Formula	Symmetry	Case	Theory	Result	observed
SnGeBi2Sb2Te8	-	sheet	HSEsol	computed bandgap energy 0.4 eV	-
Ga$_3$AlO$_6$	#8	neutral oxygen monovacancy (site 4 of 6), 30-atom cell, from the pure elements	PBE	E$_{form}$ 4.7 eV	-
Ga$_3$Al$_2$As$_5$	#8	-	HSE06@PBE	computed largest gap near E$_F$ 1.820 eV; computed energy gap between occupied and unoccupied states 1.820 eV	Al0.40Ga0.60As (alloy, F-43m): band gap 1.92 eV (film, 296 K, band-edge photoluminescence peak energy, composition by AES)
Cs$_4$SnTe$_3$S	#160	-	PET-OMAD-S (machine-learned potential)	shear modulus (VRH average) 5.21 GPa; Young's modulus E in the Hill approximation 13.43 GPa; highest zone-center phonon frequency of the computed cell 333.7 cm-1; excess enthalpy over a mechanical mixture of P$\bar{4}$3m Cs$_4$SnS$_4$ and P$\bar{4}$3m Cs$_4$SnTe$_4$ 11.39 meV atom⁻¹; Hill-averaged Poisson ratio 0.288; longitudinal acoustic velocity (polycrystalline average) 2.015 km s⁻¹	-